(11-26)-oriented Ga2BaLi2Ge2 surface (R-3m, no. 166) by r2SCAN meta-GGA → vacuum work function 3.53 eV
(100)-oriented Ni4Ti4Ge7 surface (I4/mmm, no. 139), no spin by DFT (PBEsol) → vacuum work function 4.76 eV
(331)-oriented AlMoFe2 surface (Fm-3m, no. 225) by r2SCAN meta-GGA → vacuum work function 4.43 eV
(201)-oriented SnCo surface (P2_13, no. 198) by r2SCAN meta-GGA → vacuum work function 4.40 eV
Zr5S2 (C2/c), (201) surface by r2SCAN meta-GGA → vacuum work function 3.46 eV
(10-1)-oriented V5Ti surface (P-1, no. 2) by DFT (PBEsol) → vacuum work function 3.95 eV
(100)-oriented rock salt hafnium(III) nitride surface (Fm-3m, no. 225) by r2SCAN meta-GGA → vacuum work function 2.11 eV [experiment: HfN (Fm-3m): work function = 3.7 eV]
Fe6CoGe (R-3m), (01-18) surface by r2SCAN meta-GGA → vacuum work function 4.74 eV
Sc2RuAu (Fm-3m), (111) surface by r2SCAN meta-GGA → vacuum work function 3.57 eV
(100)-oriented CuPtLaGe2 surface (P4/nmm, no. 129) by r2SCAN meta-GGA → vacuum work function 4.09 eV
(100)-oriented Ni4Mn surface (Cmmm, no. 65) by r2SCAN meta-GGA → vacuum work function 4.61 eV
(210)-oriented V6GeP surface (Pm-3, no. 200) by r2SCAN meta-GGA → vacuum work function 4.19 eV
(30-1)-oriented Zr6ZnN3 surface (P2_1/m, no. 11) by r2SCAN meta-GGA → vacuum work function 3.87 eV
(11-21)-oriented Mn3N surface (P6_322, no. 182) by r2SCAN meta-GGA → vacuum work function 4.07 eV
(110)-oriented AlReFe2 surface (Fm-3m, no. 225) by r2SCAN meta-GGA → vacuum work function 4.79 eV
(30-31)-oriented D019 GaMn3 surface (P6_3/mmc, no. 194) by r2SCAN meta-GGA → vacuum work function 4.28 eV